Calculated properties

According to MS1, the TiPo(10-10) surface (space group #194) (t_film = 12.9 Å) has an E_vac − EF of 3.9 eV.
According to r2SCAN meta-GGA, the (100) surface of Co4Ni3 (space group Immm) (3.6 Å film) has an E_vac − EF of 4.2 eV.
According to r2SCAN meta-GGA, a (100) slab of LaBi3 (~9 Å slab cut parallel to the {110} planes of the tetragonal parent structure) has an E_vac − EF of 3.7 eV.
At the vdW-DF2 level, the La2YNi2B2N3(100) surface (space group #139) (t_film = 7.3 Å) shows an E_vac − EF of 3.4 eV.
At the r2SCAN meta-GGA level, the Au3Ag2In(100) surface (space group #59) (t_film = 7.2 Å) shows an E_vac − EF of 4.7 eV.
According to SOGGA, the (11-20) surface of Zr2Pd3NiAl2 (space group P3m1) (8.4 Å film) has an E_vac − EF of 4.3 eV.
At the DFT-LDA level, the Ta4AlSi(100) surface (space group #97) (t_film = 9.3 Å) shows an E_vac − EF of 3.8 eV.
At the r2SCAN meta-GGA level, the In2AlSb3(100) surface (space group #59) (t_film = 5.0 Å) (remark: doubtful) shows an E_vac − EF of 4.5 eV.
At the vdW-DF-cx level, a (101) film of Y4ZnAl (about 10 Å thick, with Sc for the outermost Y) shows an E_vac − EF of 3.3 eV.
According to HISS, the MgY2Sc(110) surface (space group #99) (t_film = 14.9 Å) has an E_vac − EF of 3.1 eV.
According to DFT (PBEsol), the Ca2Ni3CuSi2(11-20) surface (space group #156) (t_film = 7.9 Å) has an E_vac − EF of 4.0 eV.
According to DFT (PBEsol), the (001) surface of VNiGe (space group Pnma) (14.0 Å film) has an E_vac − EF of 4.5 eV.
At the HSE06 hybrid DFT level, a (101) slab of Y5RuAg4 (approximately 10 Å thick, indexed in the ordered unit cell, with Cu on the outermost Ag sites) shows an E_vac − EF of 3.5 eV.
At the optB88-vdW level, the ordered Ba0.5Ca0.5AuAs(11-20) surface (space group #164) (t_film = 6.7 Å) shows an E_vac − EF of 3.9 eV.
According to DFT-LDA, the Y2Sb(101) surface (space group #129) (t_film = 11.7 Å) has an E_vac − EF of 2.9 eV.
At the MS-B86bl level, the ordered Zr0.5Ti0.5NbN2(11-20) surface (space group #156) (t_film = 6.0 Å) shows an E_vac − EF of 3.5 eV.
At the DFT-LDA level, the Ag2PO4(001) surface (space group #70) (t_film = 14.8 Å) shows an E_vac − EF of 7.4 eV.
At the r2SCAN meta-GGA level, the Ti6In2N(111) surface (space group #225) (t_film = 4.8 Å) shows an E_vac − EF of 4.6 eV.
According to HSE06 hybrid DFT, the Zr2TiRh3(001) surface (space group #71) (t_film = 7.3 Å) has an E_vac − EF of 3.9 eV.
At the r2SCAN meta-GGA level, the La2AsTe(110) surface (space group #123) (t_film = 15.6 Å) shows an E_vac − EF of 2.8 eV.
At the r2SCAN meta-GGA level, the Sc6GeSe2S3(010) surface (space group #12) (t_film = 5.6 Å) shows an E_vac − EF of 2.9 eV.
At the DFT (PBEsol) level, the (100) surface of AuAg2In (space group I-4m2) (8.3 Å film) shows an E_vac − EF of 4.4 eV.
At the DFT (PBEsol) level, the MgRuIrGe(110) surface (space group #216) (t_film = 6.4 Å) shows an E_vac − EF of 4.4 eV.
At the HSE06 hybrid DFT level, the (101) surface of Ti2TaNi2Al5 (space group P4/mbm) (7.1 Å film) shows an E_vac − EF of 4.0 eV.